DFT results

When BaLiTeI [P-3m1] is calculated with DFT-HSE06, the calculated band gap Eg is 3.37 eV.
When Sn2Zr [Fddd] is calculated with DFT-r2SCAN, the calculated band gap Eg is 0.00 eV.
We ran DFT-HSE06 on TiNb2MoO10 [P21] and found that its calculated band gap Eg is 2.71 eV.
We ran DFT-HSE06 on ZrAlLaSrO6 [R3] and found that its calculated band gap Eg is 5.78 eV.
When Rh2BaSb2 [Pnma] is calculated with r²SCAN+rVV10, the calculated band gap Eg is 0.00 eV.
We ran DFT-HSE06 on TiCu16Y7O32 [P1] and found that its calculated band gap Eg is 1.64 eV.
When GdMg3BeB7F32 [P1] is calculated with DFT-HSE06, the calculated band gap Eg is 8.74 eV.
We ran DD-r²SCANH with spin-orbit coupling on RuTeS [P21/c] and found that its calculated band gap Eg is 1.28 eV.
When Ba2AgBiTe [P63/mmc] is calculated with DFT-HSE06, the calculated band gap Eg is 0.65 eV.
We ran DFT-HSE06 on Si4O7Te [P-62c] and found that its calculated band gap Eg is 3.78 eV.
We ran DFT-r2SCAN on InPt3Ge5 [Imm2] and found that its calculated band gap Eg is 0.00 eV.
We ran DFT-r2SCAN on Hf2Zr2Hg2C3 [P-3m1] and found that its calculated band gap Eg is 0.00 eV.
We ran DFT-HSE06 on Y2Ca3SiS4 [C2/m] and found that its calculated band gap Eg is 0.68 eV.
When BaGeSi5N8 [Cc] is calculated with DFT-HSE06, the calculated band gap Eg is 4.65 eV.
When Rb2PtTe2 [Immm] is calculated with DFT-HSE06, the calculated band gap Eg is 1.69 eV.
We ran r²SCANh on WRuTi7Hf15O48 [Cmm2] and found that its calculated band gap Eg is 1.56 eV.
We ran DFT-HSE06 on Ca15Ti15Ru2O48 [P1] and found that its calculated band gap Eg is 1.65 eV.
We ran DFT-HSE06 on V3Ca5LiO9 [C2/m] and found that its calculated band gap Eg is 0.87 eV.
We ran DFT-r2SCAN on AlInTi4N2 [Pmmn] and found that its calculated band gap Eg is 0.00 eV.
When Ac2Se3 [Pnma] is calculated with DFT-HSE06, the calculated band gap Eg is 1.72 eV.
We ran DD-RSH-CAM with spin-orbit coupling on GeSeS [I212121] and found that its calculated band gap Eg is 3.16 eV.
We ran r²SCAN+rVV10 on Be(HCO3)2 [P4122] and found that its calculated band gap Eg is 6.73 eV.
When Mn7BiY8O24 [P-1] is calculated with r²SCAN+U, the calculated band gap Eg is 0.18 eV.
We ran DD-r²SCANH with spin-orbit coupling on In2TeSe4 [I4/m] and found that its calculated band gap Eg is 2.18 eV.
We ran DFT-HSE06 on Nb2SrO4 [Pbcm] and found that its calculated band gap Eg is 1.89 eV.
When SnMg2GeN4 [Pmn21] is calculated with DFT-HSE06, the calculated band gap Eg is 2.76 eV.
When Be3Y4O9 [R3] is calculated with DFT-r2SCAN, the calculated band gap Eg is 4.83 eV.
We ran DFT-HSE06 on TlCdClF2 [P4mm] and found that its calculated band gap Eg is 3.66 eV.
When ScAlN2 [P63mc] is calculated with DFT-HSE06, the calculated band gap Eg is 4.16 eV.
When Hf3RhB4 [Pmmm] is calculated with DFT-r2SCAN, the calculated band gap Eg is 0.00 eV.
When Ca3Pr22C8Br40 [P-1] is calculated with DFT-HSE06 (remark: 4f levels left out), the calculated band gap Eg is 2.35 eV.
We ran r²SCANh on V2Mg3O5 [C2/m] and found that its calculated band gap Eg is 2.96 eV.